{"formula": "gas-phase dissociative ionization e⁻ + Mo(O)EtCl → Mo(O)Et⁺ (rearranged) + Cl + 2 e⁻", "xc": "PBE0-D3(BJ)//ωB97X-D3(BJ)", "remark": "not checked against measurements; a ground state's spin is unsure", "thermochemical threshold energy at 0 K [eV]": 11.83}
{"formula": "gas-phase dissociative electron attachment e⁻ + AlCl2(OiPr) → AlCl(OiPr) + Cl⁻", "xc": "B2GP-PLYP-D3(BJ)//ωB97X-D3(BJ)", "remark": "not checked against measurements", "thermochemical threshold energy at 0 K [eV]": 1.46}
{"formula": "dissociative attachment process e + SiCl3(NH3) → Cl⁻ + SiCl2(NH3) in the gas phase", "xc": "CCSD(T)//ωB97X-D3(BJ)", "remark": "not checked against measurements", "thermochemical threshold energy at 0 K [eV]": -1.32}
{"formula": "the gas-phase ion-pair formation e⁻ + CuCl(thf) → CuCl⁻ + THF⁺ + e⁻", "case": "thf: tetrahydrofuran", "xc": "B2GP-PLYP-D3(BJ)//ωB97X-D3(BJ)", "remark": "not checked against measurements", "thermochemical threshold energy at 0 K [eV]": 9.55}
{"formula": "gas-phase dissociative ionization e⁻ + BH(NMe3) → BH⁺ + NMe3 + 2 e⁻", "xc": "r2SCAN-D4//ωB97X-D3(BJ)", "remark": "not checked against measurements; a ground state's spin is unsure", "thermochemical threshold energy at 0 K [eV]": 10.63}
{"formula": "the gas-phase dissociative ionization e⁻ + GaCl3(OH2) → GaCl3 + H2O⁺ + 2 e⁻", "xc": "PBE0-D3(BJ)//ωB97X-D3(BJ)", "remark": "not checked against measurements", "thermochemical threshold energy at 0 K [eV]": 13.18}
{"formula": "H atom loss on electron ionization of gaseous CH3CHFCH3 leaving a rearranged CH3CHFCH2⁺ cation and 2 free electrons", "case": "parent molecule: 2-fluoropropane", "xc": "r2SCAN-D4//ωB97X-D3(BJ)", "thermochemical threshold energy at 0 K [eV]": 11.00}
{"formula": "dissociative attachment process e + GeHI → I⁻ + GeH in the gas phase", "xc": "r2SCAN-D4//ωB97X-D3(BJ)", "remark": "not checked against measurements", "thermochemical threshold energy at 0 K [eV]": -0.12}
{"formula": "the gas-phase dissociative ionization e⁻ + NsBu2 → CH3CH2CH(CH3)N + CH3CHCH2CH3⁺ + 2 e⁻", "case": "parent molecule: di-sec-butylaminyl radical", "xc": "r2SCAN-D4//ωB97X-D3(BJ)", "remark": "not checked against measurements", "thermochemical threshold energy at 0 K [eV]": 10.18}
{"formula": "gas-phase ion-pair formation e⁻ + CuCl(py) → Cu(py)⁺ + Cl⁻ + e⁻", "case": "py: pyridine", "xc": "r2SCAN-D4//ωB97X-D3(BJ)", "remark": "not checked against measurements", "thermochemical threshold energy at 0 K [eV]": 7.23}
{"formula": "gas-phase DEA channel MoCl5(AsH3) + e⁻ → MoCl5⁻ + AsH3", "xc": "ωB97M-V//ωB97X-D3(BJ)", "remark": "not checked against measurements; far from the other functionals", "thermochemical threshold energy at 0 K [eV]": -3.98}
{"formula": "the gas-phase dissociative ionization e⁻ + CH2OMe → HCHO + CH3⁺ + 2 e⁻", "case": "parent molecule: methoxymethyl radical", "xc": "r2SCAN-D4//ωB97X-D3(BJ)", "remark": "not checked against measurements", "thermochemical threshold energy at 0 K [eV]": 10.56}